| Crystal | Symmetry | Functional | Logarithmic volume derivative of the magnetic moment | Bulk modulus of elasticity [GPa] |
|---|---|---|---|---|
| H2V | I4/mmm | r2SCAN | 1.51 | 123 |
| FePtTa4 | P4/mcc | r2SCAN | 5.17 | 226 |
| Ni5Pt3 | Cmmm | r2SCAN | 1.00 | 226 |
| MnNb2Pd9 | P4/mmm | r2SCAN | 0.22 | 192 |